DFT results

formula	space group	functional	result
Sc2MnRh9	P4/mmm	r²SCAN	worst-axis ρ0λ 12.8 ×10⁻¹⁶ Ω m²
B2Fe3	Immm	r²SCAN	C11 323 GPa; C12 154 GPa; C13 192 GPa; C22 438 GPa; C23 83.1 GPa; C33 358 GPa
Cs2O6Se2Sr	R-3m	r²SCAN	O quadrupolar coupling constant CQ (absolute value) 8.39 MHz; highest-frequency O NQR line 2.51 MHz
Al2Pt2Sc	P21/m	r²SCAN	calculated bandgap energy 0.00 eV